Simulation summary

crystal & functional & remark & highest Γ-point phonon frequency [1/cm] \\
\hline
orthorhombic TiCaO$_3$ & r²SCAN & has imaginary modes; without LO-TO splitting & 813 \\